Simulation summary

SiO2 on the polar faces of 4H-SiC, Si atom (bonded to 3 C at 1.77 to 1.80 Å; 2.9 Å from the defect's centre; 1.3 Å into the 4H-SiC from the interface at the Si face (0001) of 4H-SiC) at interstitial H (charge +1; 1.1 Å into the amorphous SiO2 from the interface at the Si face (0001) of 4H-SiC) in a stack by HSE06 ΔSCF (remark: atoms' shifts narrowly missed their lab check; one small model of the interface; the frozen core made Si's shifts 12% too large in test molecules) => Si 2p core-level shift (CLS) referenced to the average binding energy inside the 4H-SiC with the defect absent 1.13 eV